Simulation summary

Calculations on In on P's site in zinc-blende InP (F-43m) (charge +3, spin 1/2, about Cs symmetry, nucleus: In with 3 P at 2.49 to 2.56 Å and 1 In at 2.87 Å, 2.87 Å from the atom with the most spin, mean of 2 alike) with DD-PBE0 on HSE06 geometries (remark: this charge is never the stable one; the isotropic part lacks core polarization) yield a Fermi contact hyperfine parameter a of ¹¹⁵In of 183 MHz and a ¹¹⁵In dipolar hyperfine coupling T (A∥ = A<sub>iso</sub> + 2T) of 65.4 MHz.